When In3S4 (space group Fd-3m) is calculated with r²SCAN, the ratio of absorption cross-section to particle volume for a small sphere suspended in water at wavelengths of 400 to 700 nm is 2.3 μm²/μm³ and the ratio of absorption cross-section to particle volume for a small sphere suspended in water at wavelengths of 700 to 1350 nm is 24 μm²/μm³. When Y8CTe3Se3 (space group R-3m) is calculated with r2SCAN+rVV10, the ratio of absorption cross-section to particle volume for a small sphere suspended in water at wavelengths of 400 to 700 nm is 26 μm²/μm³ and the ratio of absorption cross-section to particle volume for a small sphere suspended in water at wavelengths of 700 to 1350 nm is 8.5 μm²/μm³. We ran r²SCAN on FeB-type YbAg and found that its ratio of absorption cross-section to particle volume for a small sphere suspended in water at wavelengths of 400 to 700 nm is 28 μm²/μm³ and its ratio of absorption cross-section to particle volume for a small sphere suspended in water at wavelengths of 700 to 1350 nm is 4.4 μm²/μm³. We ran r²SCAN on ZrPd6Ag (space group P4/mmm) and found that its ratio of absorption cross-section to particle volume for a small sphere suspended in water at wavelengths of 400 to 700 nm is 10 μm²/μm³ and its ratio of absorption cross-section to particle volume for a small sphere suspended in water at wavelengths of 700 to 1350 nm is 5.6 μm²/μm³.